TiHfPb2O6 (I4/m) (under uniaxial strain of -1.5% in the [100] direction) was studied in DFT-PBE, where its energy relative to the unstrained cell equals 1.979 meV/atom and its uniaxial stress, positive in tension equals -3.016 GPa.
Zn2HgCdS4 (P3m1) (+2.4% biaxial strain parallel to (0001)) was studied in DFT-PBE, where its energy relative to the unstrained cell equals 8.056 meV/atom and its mean in-plane stress, positive in tension equals 2.323 GPa.
Within PET-OMat-S (machine-learned potential), Cd5MgS6 (P31m) (under uniaxial strain of +2% in the [0001] direction) is found to have an energy relative to the unstrained cell of 1.940 meV/atom and a uniaxial stress, positive in tension of 1.255 GPa.
Ge3Si (P3m1) (+2.4% biaxial (0001) strain at constant perpendicular cell length) was studied in MACE-MPA-0 (machine-learned potential), where its energy relative to the unstrained cell equals 14.43 meV/atom and its mean in-plane stress, positive in tension equals 3.994 GPa.
Within MACE-MPA-0 (machine-learned potential), SnGe3HfSiN8 (Pm) (under uniaxial strain of -0.75% in the [100] direction) is found to have an energy relative to the unstrained cell of 0.194 meV/atom and a uniaxial stress, positive in tension of -0.612 GPa.
tetragonal perovskite BTO (-1.2% biaxial strain parallel to (110)) was studied in rigid-ion Morse (force field) (remark: doubtful), where its energy relative to the unstrained cell equals 4.090 meV/atom and its mean in-plane stress, positive in tension equals -4.344 GPa.
Within PBE+D3, Sn2S3Se (Cm) (+0.75% biaxial strain parallel to (100)) is found to have an energy relative to the unstrained cell of 1.081 meV/atom and a mean in-plane stress, positive in tension of 0.974 GPa.
Within PET-OMat-S (machine-learned potential), RhCo4Ni (P3m1) (+0.75% uniaxial strain along [1-100]) is found to have an energy relative to the unstrained cell of 0.574 meV/atom and a uniaxial stress, positive in tension of 2.079 GPa.
α-quartz silica (under uniaxial strain of +1% in the [1-100] direction) was studied in DFT-PBE, where its energy relative to the unstrained cell equals 0.301 meV/atom and its uniaxial stress, positive in tension equals 0.787 GPa.
Within PET-OMat-S (machine-learned potential), Cu3CdO4 (Pm) (+1.2% biaxial strain parallel to (001)) is found to have an energy relative to the unstrained cell of 1.167 meV/atom and a mean in-plane stress, positive in tension of 1.256 GPa.
Within DFT-PBEsol, Hg7ZnSe3Te5 (R3m) (+1.5% biaxial strain in the (0001) plane) is found to have an energy relative to the unstrained cell of 3.367 meV/atom and a mean in-plane stress, positive in tension of 1.143 GPa.
Within DFT (r2SCAN), hcp Al (P63/mmc) (+4.5% shear strain between [1-100] and [11-20]) (remark: doubtful) is found to have an energy relative to the unstrained cell of 4.047 meV/atom.